Simulation summary

Calculations on the P–vacancy pair (V_Ge–P_Ge) in Ge (germanium) (total magnetic moment 1 μB for q = -2 and 0 μB for q = -3) with HISS (remark: such values missed their lab check) yield an emission width at 0 K (hole capture at charge -3) of 0.05 eV.

With HISS, we obtain for Nb at the Ga position in GaP (gallium phosphide) (total magnetic moment 1 μB for q = +1 and 2 μB for q = 0) (remark: such values missed their lab check) an emission width at 0 K (electron capture at charge +1) of 0.16 eV and an emission width at 0 K (hole capture at charge 0) of 0.15 eV.